Calculated properties

barium-doped tetragonal ZrO2 (space group P42/nmc) with Ba on 3.12% of its cation sites and compensating vacancies on 1.56% of its O sites (fully relaxed Zr31BaO63 supercell, one special quasi-random structure) was studied in r2SCAN (remark: the same calculation in r2SCAN+rVV10 missed its lab check), where its energy above the polar orthorhombic phase (Pca2_1) equals 29.5 meV per formula unit. ZrO2:Al,Gd (antipolar Pbca, Al = 3.12% of cations, Gd = 3.12% of cations, compensating V_O = 1.56% of O sites) (fully relaxed Zr30AlGdO63 supercell, one special quasi-random structure) was studied in r2SCAN (remark: not checked against measurements), where its energy above the polar orthorhombic phase (Pca2_1) equals -7.4 meV per formula unit.